DFT results

PBE gives delta′-NbN (remark: without LO-TO splitting) a maximum zone-center phonon frequency (no LO-TO splitting) of 639 cm^-1. PBE gives rhombohedral TlFeO3 [R-3c] (spins ferromagnetic) a ΔE$_{f}$ of -0.9 eV/atom. PBE predicts that CaCNi3 [Pm-3m] has a bulk modulus K of 145 GPa. PBE+U predicts that CsRbMn$_{2}$O$_{3}$ [Pnma] has a largest local magnetic moment (spin contribution) of 4.420 μB. vdW-DF-cx gives MoSeTe [P-3m1] a volume of 23 A^3/atom. MACE-MPA-0 (machine-learned potential) gives GeSiO4 [Cm] (Cm order with 25% unlike pairs) a ΔE$_{f}$ of -2.4 eV/atom. SevenNet-l3i5 (machine-learned potential) gives Co$_{2}$Li$_{11}$ [I$\bar{4}$3m] (remark: not the ground state; without LO-TO splitting) a maximum zone-center phonon frequency (no LO-TO splitting) of 441 cm^-1. PET-MAD-S 1.6 (machine-learned potential) predicts that ScGa$_{2}$AlN$_{4}$ [Pm] (remark: without LO-TO splitting) has a maximum zone-center phonon frequency (no LO-TO splitting) of 729 cm^-1. HSE06 gives AgCuO [Cmme] (uniaxially strained by +2% along [001]) (remark: doubtful: the step to a band edge, which was taken from another method's bands, may not hold here) a calculated min. direct gap of 1.582 eV. GFN1-xTB (tight binding) gives PbSi4C5 [R3m] a volume of 12 A^3/atom. TPSS predicts that hexagonal ZrP [P63/mmc] (remark: doubtful: the average over energy may be far from the value at the Fermi level itself, and can even change the other way) has a density of states within about 0.2 eV of the Fermi energy of 0.276 states/eV per atom. PBE gives Al$_{2}$NP [P$\bar{4}$m2] a density of 2.729 g/cm^3, a ⟨d$_{NN}$⟩ of 2.074 Å, a unit cell dimension a of 3.500 Å, a unit cell dimension c of 4.916 Å and a mean Al-site bond distance (CN = 4) of 2.149 Å.